CdZnTe2 (I-42d) by an optimally tuned hybrid with spin-orbit coupling -> calculated band gap 1.9 eV
8H-ZnS by HSE06 hybrid DFT -> calculated band gap 3.4 eV [experiment: band gap = 3.83 eV (8H)]